DFT results

Br6Cs2Ta (P-3m1) | WC | density of states within about 0.2 eV of the Fermi level 0.980 states/eV per atom | shear modulus (Hill average) 6.98 GPa | Young's modulus (Hill average) 17.84 GPa | elastic constant C11 32.70 GPa | elastic constant C12 10.95 GPa | elastic constant C13 4.53 GPa
Au2BiIn2(100) surface (Cmc21), 6.4 Å slab | r2SCAN+SOC | work function 4.21 eV